DFT results

## LiNbO3-type ZnSnO3 (R3c)
DD-r2SCANH results
computed minimum vertical band gap: 4.132 eV
experiment: band gap 3.4 eV

## Mg6In2N (P4/mmm)
DFT (LDA) results
enthalpy of formation: -0.3 eV per atom

## Ni2InSn (P4/mmm)
DFT (PBEsol) results
electrical resistivity at 300 K: 19 μΩ cm

## Cd3Zn2Se2S2Te (Imm2)
DFT (PBEsol) results
aggregate shear-wave velocity VS: 1.928 km s⁻¹
θD^el: 219.8 K
hole effective mass (harmonic mean over directions): 0.510 m0

## Ti3N2 (R3m), using the Hf3N2 cell parameters
DFT (PBEsol) results
remark: doubtful
electrical resistivity at 300 K: 254 μΩ cm

## BeZnSeTe (Pmm2)
PBEsol on HSE06 bands + spin-orbit coupling results
directionally averaged electron mobility at 300 K: 352.3 cm²/Vs
longitudinal electron mobility (parallel to stress, 300 K): 336.6 cm²/Vs
mean transverse electron mobility (⊥ to the loading axis, 300 K): 360.1 cm²/Vs
300 K hole mobility μp, avg. over crystal directions: 198.5 cm²/Vs
hole mobility along the stress direction at 300 K: 150.2 cm²/Vs
μp (⊥ stress, avg., 300 K): 222.6 cm²/Vs

## SeO2 (P42/mbc), -1% biaxial strain in the (001) plane
rVV10 results
wavenumber of the lowest-lying optical phonon at the Brillouin zone centre (negative if imaginary): 18.86 cm⁻¹

## HgZn3SeTe3 (R3m), under 2 GPa pressure
PET-MAD-S 1.6 (machine-learned potential) results
remark: without LO-TO splitting
maximum zone-center phonon frequency (no LO-TO splitting): 223 cm⁻¹

## WNi6Zn (P4/mmm), +1% isotropic strain within the (001) plane
DFT (r2SCAN) results
wavenumber of the lowest-lying optical phonon at the Brillouin zone centre (negative if imaginary): 136.7 cm⁻¹

## LiSr2AsO (P4/mmm)
r2SCAN+rVV10 results
remark: doubtful: the gap is so narrow that the bands may be inverted
hole effective mass (harmonic mean over directions): 0.175 m0

## VAu3 (I4/mmm)
DFT (LDA) results
remark: not the ground state
electronic DOS in a window of about ±0.2 eV centered on the Fermi energy: 1.208 states/eV per atom
average Fermi velocity: 1.993 10⁵ m/s
spin polarisation of the electronic states near the Fermi level: 56.16 %
max. atomic spin moment ms: 1.742 Bohr magnetons

## PbGe5 (Imm2)
hybrid DFT (HSE06) results
bulk modulus K: 59 GPa